Simulation summary

PBEsol on r2SCAN+rVV10 geometries gives B1 MgO in which 2 Mg atoms are replaced by Sc and 2 O atoms by N, in 16 formula units (lowest arrangement found, stress-free, space group Fmmm, pseudocubic axes a ≤ b ≤ c) (remark: not checked against measurements) a mean Born effective charge of N along a of -1.97 e, a mean Born effective charge of N along b of -2.77 e, a mean Born effective charge of N along c of -2.77 e, a mean Born effective charge of O along a of -2.17 e, a mean Born effective charge of O along b of -2.11 e and a mean Born effective charge of O along c of -2.11 e.
ωB97M-V/C-PCM//B3LYP-D4 gives the aqueous oxidation of the Si-H bond of Si-H at a corner of a ten-atom cage cut from silicon and capped with H, as on a (111) face (a cluster model of silicon) by peracetic acid (with 3 more explicit water molecules and 1 mol dm⁻³ etchant, oxidation in more than one step, not the most favourable route found) (remark: this method missed its lab check) a Gibbs energy barrier at 25 °C (largest rise from the reactants or any minimum reached first) of 152.6 kJ/mol.
DD-r2SCAN gives the hydrogen interstitial in zinc-blende ZnTe (N↑ − N↓ equivalent to 0 μB at q = +1 and 1 μB at q = 0) (remark: one charge is never the lowest (negative U)) a transition level above valence band (+1/0) of 1.61 eV and a transition level below conduction band (+1/0) of 0.88 eV.
hybrid DFT (HSE06) gives a C dangling bond (backed by three C) near the interface of SiO2 on diamond(111) (0.9 Å into the diamond from interface 1) (remark: one site in one model; this method failed its lab check on Si and SiC) a transition level above valence band of diamond (+1/0) of 0.01 eV, a transition level below conduction band of diamond (+1/0) of 5.28 eV, a transition level above valence band of amorphous SiO2 (+1/0) of 3.66 eV, a transition level below conduction band of amorphous SiO2 (+1/0) of 3.81 eV, a transition level above valence band of diamond (0/-1) of 3.21 eV and a transition level below conduction band of diamond (0/-1) of 2.08 eV.
HSE06 ΔSCF on r2SCAN geometries predicts that an O atom (neighbours Ga at 1.83 Å (which has 5 O), Ga at 1.89 Å (4 O), Ga at 1.94 Å (5 O); 3.16 Å from the defect) at an O vacancy holding one H (charge +1; as H on metal; the missing O was bonded to 3 Ga; nearest metals Ga at 1.7 Å, Ga at 2.1 Å, Ga at 2.3 Å, Ga at 3.3 Å and Ga at 3.3 Å) in amorphous Ga2O3 (remark: not checked against measurements; a learned potential made the glass; without the cell's charged background, about 0.2 eV higher per unit of positive charge) has a core-level O 1s binding-energy shift (relative to its element's mean in the defect-free film) of -0.31 eV.
DFT (r2SCAN) gives C on Si's site with added H near the interface of nitrided SiO2 on the polar faces of 4H-SiC (3.2 Å inside 4H-SiC at interface 1 with nitrided SiO2 (Si face, (0001))) (remark: one site in one model; the passivant doesn't stay bonded at the defect; not checked against measurements) a binding energy (positive if bound) relative to interstitial H 4.9 Å into the 4H-SiC (Fermi level at the VBM of 4H-SiC) of 2.45 eV and a binding energy (positive if bound) relative to interstitial H 4.9 Å into the 4H-SiC (Fermi level at mid-gap of 4H-SiC) of 2.90 eV.
DFT (r2SCAN) predicts that aluminum monophosphide (space group F-43m, No. 216) (tensile axis ∥ [100], all other σij = 0) (remark: past the first instability in r2SCAN) has a lowest phonon frequency (over a small supercell's wavevectors without the translations, negative if imaginary, at 32.5% tensile strain) of -2.75 THz.
DFT (r2SCAN) predicts that Zn_Hf near the a-HfO2/a-InGaZnO4 interface (interface 2, depth 1.3 Å into a-HfO2, 6 oxygen neighbors) (remark: one site in one model; a metastable level in HSE06; the glass itself may hold the carrier; the same calculation in HSE06 missed its lab check) has a transition level above valence band of amorphous InGaZnO4 (-1/-2) of 1.07 eV.
r2SCAN molecular dynamics gives one impact of a neutral 15 eV Ar atom on single-layer WSe2 nanosheet (incidence 0° from the normal, target 0.1 Å from the outermost atom, Se, straight path 0.10 Å from Se at the top and 1.81 Å from W located 1.7 Å below the top, T_slab = 0 K, depth counted down from the host's highest atom, negative above) (remark: one trajectory, not a mean) a kinetic energy of the projectile (at 68.4 fs) of 2.53 eV, a kinetic energy of the projectile (at 86.9 fs) of 2.56 eV and a kinetic energy of the projectile (at 105.4 fs) of 2.56 eV.
ωB97M-V/C-PCM//B3LYP-D4 predicts that the aqueous oxidation of the Si-Si bond of Si(OH)3-SiH2SiH3 (a cluster model of silicon) by peracetic acid (3 further explicit waters, etchant at 1 mol/L, multistep oxidation) (remark: this method missed its lab check) has a Gibbs energy of the reactant complex relative to the separated reactants (25 °C) of 22.6 kJ/mol, a Gibbs energy of the first transition state relative to the separated reactants (Si-O forms and H transfer, 25 °C) of 71.7 kJ/mol, a Gibbs energy of the intermediate relative to the separated reactants (adduct, 25 °C) of 64.8 kJ/mol, a Gibbs energy of the second transition state relative to the separated reactants (Si-O forms, Si-Si breaks and O-O breaks, 25 °C) of 78.4 kJ/mol and a Gibbs energy of the product complex relative to the separated reactants (25 °C) of -523.6 kJ/mol.
rev-vdW-DF2 predicts that the reaction Al(dmap)Cl* → Al(dmap)* + Cl* on Al/Cu-terminated θ-CuAl2(101) (dmap: 1-dimethylamino-2-propoxide) (remark: this method missed its lab check) has an activation barrier from the adsorbed reactant of 0.54 eV.
DFT (r2SCAN) gives B_i near the a-HfO2/a-In3GaZn2O8 interface (0.7 Å into the amorphous HfO2 from interface 2, Fermi level at the VBM of amorphous In3GaZn2O8, against α-rhombohedral B) (remark: one site in one model; not checked against measurements) a formation energy (charge +3) of -7.24 eV.
DD-PBE0 on HSE06 geometries predicts that a pair made of the nitrogen interstitial and chlorine replacing carbon in 4H-carborundum (space group P63mc, No. 186) (4H polytype, charge -1, spin 1/2, on the hexagonal site of C, about Cs symmetry, nucleus: C with 4 Si at 1.88 to 1.89 Å, 3.54 Å from the atom with the most spin, mean of 2 alike) has an isotropic ¹³C hyperfine coupling a of 25.0 MHz, an axial ¹³C hyperfine coupling b (A∥ = a + 2b) of 0.23 MHz and a net spin on the atom (in its Voronoi cell) of 0.005 electrons.
r2SCAN with semicore states predicts that an O atom (bonded to 2 In and 2 Ga at 1.87 to 2.47 Å) in amorphous phase of In-Ga-Zn-O with 2:3:1 cation stoichiometry (melt-quench model no. 8, without defects) (remark: such values missed their lab check; a learned potential made the glass) has a quadrupole coupling C_Q of ¹⁷O of -3.81 MHz.
DFT (r2SCAN) gives ZnO (space group P63mc) (wurtzite structure, in compression along [2-1-10], other stresses relaxed) a strain energy (at 12% compressive strain) of 75.6 meV/atom.
rev-vdW-DF2 gives the reaction CH3OH* → CH2OH* + H* on Ir(211) precovered with 12.8 F per nm² (1.09 nm² cell) (remark: not checked against measurements) a reaction energy (each species adsorbed separately) of 0.20 eV.